ZrAuTl intermetallic (#194) by DFT (r2SCAN) -> formation enthalpy -0.3 eV atom⁻¹
HfNbFeC (I4mm) by DFT (r2SCAN) -> formation enthalpy -0.4 eV atom⁻¹
Cu2CdO4 (Fd-3m) by DFT (r2SCAN) -> formation enthalpy -0.8 eV atom⁻¹
yttrium titanium antimonide (Y4TiSb5) (#164) by r2SCAN+rVV10 -> formation enthalpy -1.1 eV atom⁻¹
La2YCuO5 (P21/m) by DFT (r2SCAN) -> formation enthalpy -3.2 eV atom⁻¹
lithium copper vanadium oxide (Li2CuVO4) (#31) by r2SCAN+U -> formation enthalpy -2.1 eV atom⁻¹
Ti2SeS2 (Cmc21) by r2SCAN+rVV10 -> formation enthalpy -1.6 eV atom⁻¹
Mg3Ta2N4 (Cm) by DFT (r2SCAN) -> formation enthalpy -1.2 eV atom⁻¹
MgCoB2O5 (#2) by r2SCAN+U -> formation enthalpy -2.5 eV atom⁻¹
lanthanum molybdenum oxide (La2MoO6) (#148) by DFT (r2SCAN) -> formation enthalpy -3.0 eV atom⁻¹
copper molybdenum oxide (Cu2MoO3) (#99) by DFT (r2SCAN) -> formation enthalpy -1.3 eV atom⁻¹
YNiNbO5 (P-1) by r2SCAN+U -> formation enthalpy -2.9 eV atom⁻¹
CuMgMnGaO4 (#82) by HSEsol -> formation enthalpy -1.9 eV atom⁻¹
TcAu2Tl5 (P21/m) by DFT (r2SCAN) -> formation enthalpy 0.0 eV atom⁻¹
chalcopyrite ZnGeP2 (#122) by DFT (r2SCAN) -> formation enthalpy -0.3 eV atom⁻¹ [expt.: formation enthalpy = -96.7 kJ/mol]
palladium indium fluoride (PdInF5) (#14) by DFT (r2SCAN) -> formation enthalpy -2.1 eV atom⁻¹